- reaction SiBr* + H* → HBr* + Si* on Si-terminated NbSi2(10-12): RPBE//rev-vdW-DF2 (remark: the saddle has no imaginary mode on a rigid slab) ΔE‡ from the separately adsorbed reactants 1.80 eV